At the PBEsol on HSE06 geometries level, Hf-site Ti adjacent to an O-site vacancy in baddeleyite-type hafnium oxide (charge -1, spin 1/2, on the O site with 3 Hf at a mean 2.08 Å, about C1 symmetry, nucleus: O with 3 Hf at 2.10 to 2.18 Å and 1 Ti at 2.41 Å, 2.41 Å from the atom with the most spin) shows a ¹⁷O hyperfine coupling (A_xx + A_yy + A_zz)/3 of -3.16 MHz, an anisotropic part b of the ¹⁷O hyperfine interaction (A∥ = a_iso + 2b) of -0.74 MHz, a ¹⁷O quadrupolar coupling constant C_Q of -0.84 MHz and a Voronoi spin population of the atom of 0.009 electrons.
At the PBEsol on HSE06 geometries level, Al-site P in α-alumina (No. 167) (charge +1, spin 1/2, about C3 symmetry, nucleus: O with 3 Al at 1.81 to 1.94 Å, 2.23 Å from the atom with the most spin, mean of 3 alike) (remark: this charge is never the stable one) shows a ¹⁷O hyperfine coupling (A_xx + A_yy + A_zz)/3 of -60.2 MHz, an anisotropic part b of the ¹⁷O hyperfine interaction (A∥ = a_iso + 2b) of -16.6 MHz, a ¹⁷O quadrupolar coupling constant C_Q of 2.03 MHz and a Voronoi spin population of the atom of 0.106 electrons.